Ba2TaCu3P4 (P42/nnm) was studied in HSE, where its calculated least direct gap equals 0.90 eV.